{"compound": "kyanite (Al2SiO5)", "system": "vanadium at the Al position, 2i position, fractional coordinates 0.45, 0.7, 0.7", "method": "r²SCAN with HSE06 band edges", "unpaired electron count at charge +2": 0.00, "unpaired electron count at charge +1": 1, "unpaired electron count at charge 0": 2, "unpaired electron count at charge -1": 3}